First-principles data

According to DFT-r2SCAN, an O atom (bonded to 1 In, 1 Ga and 2 Zn at 1.89 to 2.25 Å) in InGaZnO₄ (amorphous, quench rate = 3 K/ps) (defect-free, quenched sample 2) (remark: such values missed their lab check; a learned potential made the glass) has a ¹⁷O quadrupole coupling C_Q (eQV_zz/h) of -1.88 MHz and an electric-field-gradient (EFG) asymmetry η of 0.18.